Computed values

Calculations on the gas-phase reaction CoCp2 + HF → CoCpF + CpH with PBE0-D3(BJ) (remark: a ground state's spin is unsure) yield a magnitude of the transition state's imaginary frequency of 904 cm-1, a F-H distance in the transition state (breaking bond) of 1.165 Å, a Co-C distance in the transition state (breaking bond) of 3.060 Å, a C-H distance in the transition state (forming bond) of 1.387 Å and a Co-F distance in the transition state (forming bond) of 1.907 Å.
Calculations on the gas-phase reaction OsCp2 + HF → OsCpF + CpH with PBE0-D3(BJ) yield a magnitude of the transition state's imaginary frequency of 991 cm-1, a F-H distance in the transition state (breaking bond) of 1.157 Å, a Os-C distance in the transition state (breaking bond) of 2.920 Å, a C-H distance in the transition state (forming bond) of 1.384 Å and a Os-F distance in the transition state (forming bond) of 2.123 Å.
With PBE0-D3(BJ), we obtain for the gas-phase reaction Ca(dmap)2 + H2O → Ca(OH)(dmap) + Hdmap (dmap: 1-dimethylamino-2-propoxo) a magnitude of the transition state's imaginary frequency of 480 cm-1, a O-H distance in the transition state (breaking bond) of 1.162 Å, a Ca-O distance in the transition state (breaking bond) of 2.340 Å, a O-H distance in the transition state (forming bond) of 1.265 Å and a Ca-O distance in the transition state (forming bond) of 2.284 Å.
Calculations on the gas-phase reaction IrCl(CO)2 + H2 → IrH(CO)2 + HCl with PBE0-D3(BJ) yield a magnitude of the transition state's imaginary frequency of 522 cm-1, a H-H distance in the transition state (breaking bond) of 1.786 Å, a Ir-Cl distance in the transition state (breaking bond) of 2.465 Å, a Cl-H distance in the transition state (forming bond) of 1.315 Å and a Ir-H distance in the transition state (forming bond) of 1.667 Å.
With PBE0-D3(BJ), we obtain for the gas-phase reaction BHI2 → BI + HI a magnitude of the transition state's imaginary frequency of 108 cm-1, a B-H distance in the transition state (breaking bond) of 2.98 Å, a B-I distance in the transition state (breaking bond) of 3.491 Å and a I-H distance in the transition state (forming bond) of 1.611 Å.
With PBE0-D3(BJ), we obtain for the gas-phase reaction In(acac)3 + HF → InF(acac)2 + Hacac (acac: acetylacetonato) a magnitude of the transition state's imaginary frequency of 125 cm-1, a F-H distance in the transition state (breaking bond) of 1.201 Å, a In-O distance in the transition state (breaking bond) of 2.791 Å, a O-H distance in the transition state (forming bond) of 1.124 Å and a In-F distance in the transition state (forming bond) of 2.175 Å.
With PBE0-D3(BJ), we obtain for the gas-phase reaction HfCp(NMe2)3 + HF → HfF(NMe2)3 + CpH a magnitude of the transition state's imaginary frequency of 709 cm-1, a F-H distance in the transition state (breaking bond) of 1.155 Å, a Hf-C distance in the transition state (breaking bond) of 3.602 Å, a C-H distance in the transition state (forming bond) of 1.410 Å and a Hf-F distance in the transition state (forming bond) of 2.170 Å.
With PBE0-D3(BJ), we obtain for the gas-phase reaction Pt(MeCp)(CH3)3 → Pt(CH3)2 + cyclo[C(CH3)CHCH(CH3)CHCH] a magnitude of the transition state's imaginary frequency of 509 cm-1, a shortest Pt-C distance in the transition state (breaking bond) of 2.336 Å, a longest Pt-C distance in the transition state (breaking bond) of 2.436 Å and a C-C distance in the transition state (forming bond) of 2.08 Å.
Calculations on the gas-phase reaction Al(dmap)I2 → Al(CH3N(CH2)CH2CH(CH3)O)I + HI (dmap: 1-dimethylamino-2-propoxide) with PBE0-D3(BJ) (remark: a bond opens before this saddle, over an unknown barrier) yield a magnitude of the transition state's imaginary frequency of 67 cm-1, a C-H distance in the transition state (breaking bond) of 1.912 Å, a Al-I distance in the transition state (breaking bond) of 3.395 Å and a I-H distance in the transition state (forming bond) of 1.706 Å.
With PBE0-D3(BJ), we obtain for the gas-phase reaction GeCl3(NHtBu) → GeCl3(NH2) + Me2C=CH2 a magnitude of the transition state's imaginary frequency of 1184 cm-1, a C-H distance in the transition state (breaking bond) of 1.222 Å, a N-C distance in the transition state (breaking bond) of 2.390 Å and a N-H distance in the transition state (forming bond) of 1.577 Å.
With PBE0-D3(BJ), we obtain for the gas-phase reaction Nb(NEt2)5 → Nb(NHEt)(NEt2)4 + C2H4 a magnitude of the transition state's imaginary frequency of 735 cm-1, a C-H distance in the transition state (breaking bond) of 1.714 Å, a N-C distance in the transition state (breaking bond) of 1.548 Å and a N-H distance in the transition state (forming bond) of 1.133 Å.
Calculations on the gas-phase reaction Ti(NMe2)4 + H2O → Ti(NMe2)3(OH) + HNMe2 with PBE0-D3(BJ) yield a magnitude of the transition state's imaginary frequency of 515 cm-1, a O-H distance in the transition state (breaking bond) of 1.108 Å, a Ti-N distance in the transition state (breaking bond) of 2.101 Å, a N-H distance in the transition state (forming bond) of 1.405 Å and a Ti-O distance in the transition state (forming bond) of 2.262 Å.
Calculations on the gas-phase reaction BiH2(OMe) → BiH + MeOH with PBE0-D3(BJ) yield a magnitude of the transition state's imaginary frequency of 1440 cm-1, a Bi-H distance in the transition state (breaking bond) of 1.864 Å, a Bi-O distance in the transition state (breaking bond) of 2.262 Å and a O-H distance in the transition state (forming bond) of 1.421 Å.
Calculations on the gas-phase reaction TaEt5 + H2S → TaEt4(SH) + C2H6 with PBE0-D3(BJ) yield a magnitude of the transition state's imaginary frequency of 213 cm-1, a S-H distance in the transition state (breaking bond) of 1.456 Å, a Ta-C distance in the transition state (breaking bond) of 2.335 Å, a C-H distance in the transition state (forming bond) of 1.724 Å and a Ta-S distance in the transition state (forming bond) of 2.860 Å.
Calculations on the gas-phase reaction Bi(OtBu)3 → Bi(OH)(OtBu)2 + Me2C=CH2 with PBE0-D3(BJ) yield a magnitude of the transition state's imaginary frequency of 1491 cm-1, a C-H distance in the transition state (breaking bond) of 1.286 Å, a O-C distance in the transition state (breaking bond) of 2.133 Å and a O-H distance in the transition state (forming bond) of 1.348 Å.
Calculations on the gas-phase reaction SiMe3(OMe) + H2O → SiMe3(OH) + MeOH with PBE0-D3(BJ) yield a magnitude of the transition state's imaginary frequency of 525 cm-1, a O-H distance in the transition state (breaking bond) of 1.339 Å, a Si-O distance in the transition state (breaking bond) of 1.918 Å, a O-H distance in the transition state (forming bond) of 1.082 Å and a Si-O distance in the transition state (forming bond) of 1.942 Å.
With PBE0-D3(BJ), we obtain for the gas-phase reaction SiH3(OPh) → SiH2 + phenol a magnitude of the transition state's imaginary frequency of 1517 cm-1, a Si-H distance in the transition state (breaking bond) of 1.652 Å, a Si-O distance in the transition state (breaking bond) of 1.902 Å and a O-H distance in the transition state (forming bond) of 1.229 Å.
With ωB97M-V, we obtain for the gas-phase reaction Nb(NtBu)(NEt2)3 + SiH4 → Nb(NtBu)H(NEt2)2 + SiH3(NEt2) a magnitude of the transition state's imaginary frequency of 243 cm-1, a Si-H distance in the transition state (breaking bond) of 1.633 Å, a Nb-N distance in the transition state (breaking bond) of 2.255 Å, a Nb-H distance in the transition state (forming bond) of 2.054 Å and a N-Si distance in the transition state (forming bond) of 1.964 Å.
Calculations on the gas-phase reaction Ga(NEtMe)3 → Ga(NHMe)(NEtMe)2 + C2H4 with PBE0-D3(BJ) yield a magnitude of the transition state's imaginary frequency of 1016 cm-1, a C-H distance in the transition state (breaking bond) of 1.708 Å, a N-C distance in the transition state (breaking bond) of 1.554 Å and a N-H distance in the transition state (forming bond) of 1.145 Å.
With PBE0-D3(BJ), we obtain for the gas-phase reaction GeH3(hmds) → GeH2 + SiMe3(NHSiMe3) (hmds: bis(trimethylsilyl)amido) a magnitude of the transition state's imaginary frequency of 1489 cm-1, a Ge-H distance in the transition state (breaking bond) of 1.598 Å, a Ge-N distance in the transition state (breaking bond) of 2.067 Å and a N-H distance in the transition state (forming bond) of 1.490 Å.
Calculations on the gas-phase reaction Al(CH3CH(CH2)CH3)2(MeCp) → AlH(CH3CH(CH2)CH3)(MeCp) + CH3C(CH2)CH3 with PBE0-D3(BJ) yield a magnitude of the transition state's imaginary frequency of 583 cm-1, a C-H distance in the transition state (breaking bond) of 1.765 Å, a Al-C distance in the transition state (breaking bond) of 2.137 Å and a Al-H distance in the transition state (forming bond) of 1.673 Å.
With PBE0-D3(BJ), we obtain for the gas-phase reaction Al(CH3CH(CH2)CH3)2(N(CH3)2) → Al(CH3CH(CH2)CH3)(N(CH3)2)(CH3) + CH3CHCH2 a magnitude of the transition state's imaginary frequency of 461 cm-1, a C-C distance in the transition state (breaking bond) of 2.141 Å, a Al-C distance in the transition state (breaking bond) of 2.036 Å and a Al-C distance in the transition state (forming bond) of 2.13 Å.
With PBE0-D3(BJ), we obtain for the gas-phase reaction W(CH3)6 → W(CH2)(CH3)4 + CH4 a magnitude of the transition state's imaginary frequency of 1254 cm-1, a C-H distance in the transition state (breaking bond) of 1.387 Å, a W-C distance in the transition state (breaking bond) of 2.43 Å and a C-H distance in the transition state (forming bond) of 1.48 Å.
Calculations on the gas-phase reaction WOBr4 + H2 → W(O)HBr3 + HBr with PBE0-D3(BJ) yield a magnitude of the transition state's imaginary frequency of 390 cm-1, a H-H distance in the transition state (breaking bond) of 0.918 Å, a W-Br distance in the transition state (breaking bond) of 2.808 Å, a Br-H distance in the transition state (forming bond) of 1.855 Å and a W-H distance in the transition state (forming bond) of 1.882 Å.